Simulation summary

* Ti6MnCo (I4/mmm): GGA-PBEsol enthalpy of formation -0.17 eV atom⁻¹
* Co5Cu2Ru (P-6m2, no. 187): GGA-PBEsol enthalpy of formation 0.14 eV atom⁻¹
* Ca2Rh2Zn (Immm, no. 71): r²SCAN enthalpy of formation -0.49 eV atom⁻¹
* O4Sb2Sr3Te2 (R-3m, no. 166): MACE-MPA-0+D3(BJ) (machine-learned potential) enthalpy of formation -1.74 eV atom⁻¹